| Compound | Case | Functional | Remark | Energy of the heaped or upright form less the flat-lying form [eV] |
|---|---|---|---|---|
| Cu3 cluster adsorbed on the bare (100) surface of distorted cubic TaN | unreacted with the surface | PBEsol | the same calculation in r2SCAN+rVV10 missed its lab check; a soft, vacancy-free slab, unlike the real crystal | 0.55 |